* Ag30Cu4Te3I32 (P2): r2SCAN+rVV10 (remark: the magnetic order is undecided) maximum local magnetic moment 0.07 Bohr magnetons, magnetization 0.00 T, modulus of the electron spin polarization P(E_F) 12 %, energy of the lowest non-ferromagnetic order relative to the ferromagnetic state -5 meV per magnetic atom
* orthorhombic SrNdSbS4 (Pnma): r2SCAN+rVV10 (remark: 4f moments left out) total magnetic moment per atom 0.0 μ_B/atom
* orthorhombic Ba9As2Se6 (Cmcm): r2SCANh atomic volume 38 Å³/atom
* tetragonal Ta8Ni33Te8 (P4mm): r2SCAN G 51 GPa, Young's modulus 130 GPa
* rhombohedral LiZn2PSe (R3m): r2SCAN+rVV10 incompressibility 67 GPa
* Sc7Pd40BeSn8 (I4/mmm), (001) surface: r2SCAN surface energy 1.4 J/m²
* rhombohedral UN (R-3m): r2SCAN+rVV10 maximum local magnetic moment 1.50 Bohr magnetons, magnetization 0.00 T, modulus of the electron spin polarization P(E_F) 0.00 %, energy of the lowest non-ferromagnetic order relative to the ferromagnetic state -8 meV per magnetic atom; vs experimental value: UN (NaCl type): ordered moment 0.75 μB (for U)
* monoclinic Li2TeO4 (P2_1/c): r2SCAN+rVV10 energy of the next band above the CBM at the same k-point, relative to the CBM 3.83 eV, minimum splitting between the top two valence bands near the VBM 0.38 eV, minimum eigenvalue of the hole effective-mass tensor 1.48 mₑ, maximum eigenvalue of the hole effective-mass tensor 5.82 mₑ, absolute VBM offset between spin channels 0.00 eV, splitting between the top two valence bands at the VBM 0.55 eV
* Ba31CaTi7SiN32 (P1), (010) surface: r2SCAN (remark: perhaps lowered by a distortion) surface energy 0.6 J/m²
* orthorhombic SnSO4 (Pnma): HSE06 calculated minimum direct energy gap 5.42 eV
* rhombohedral Na2La2Hf5Be11 (R-3m), (0001) facet: r2SCAN+rVV10 surface energy 0.2 J/m²
* orthorhombic Ba2PdO3 (Immm): HSE06 enthalpy of formation -2.0 eV atom⁻¹